compound; symmetry; functional; softest optical mode frequency at q = 0 (negative if unstable) [cm-1]
Ag5In; R32; DFT (LDA); 72.28
SnS2; P21/c; r2SCAN+D3(BJ); 40.74